At the r²SCAN level, Pd5AgAs (space group P4/mmm) shows an interband ε2 (0.5 eV) of 53, an interband ε2 (0.75 eV) of 86, an interband ε2 (1 eV) of 61, an interband ε2 (1.25 eV) of 30, an interband ε2 (1.5 eV) of 20 and an interband ε2 (2 eV) of 18.
According to r²SCAN, PdPt3Ti2 (space group No. 65) has a mean Bader charge (Ti) of 1.53 e, a mean Bader charge (Pd) of -0.30 e and a mean Bader charge (Pt) of -0.92 e.
At the r2SCAN+rVV10 level, K2SnTe3 (space group No. 64) shows a shear modulus of 10.9 GPa, a Young's modulus of 27.3 GPa, a Poisson ratio of 0.26, a density of 4.49 g/cm³, a hydrostatic bulk modulus of 18.6 GPa and a universal anisotropy index of 0.68.
At the r2SCAN+U+rVV10 level, Br6CaKV (space group No. 15) shows an electron mass (at 2° from a) of 5.8 m_e and an electron mass (along b) of 12 m_e.
At the r2SCAN+U level, usovite-type Ba2CaCoF14V2 shows a volume of 13.7 Å³/atom.
According to r²SCAN, PdPtV (space group No. 63) has a mean spins with what they induce (V) of 1.39 μB.
According to r²SCAN, KO2 (space group No. 15) has a quadrupole coupling size (O) of 15.4 MHz and a highest NQR line (O) of 4.18 MHz.
According to r²SCAN, Fe15Ni (space group Pm-3m) has a mean Bader charge (Fe) of 0.03 e and a mean Bader charge (Ni) of -0.42 e.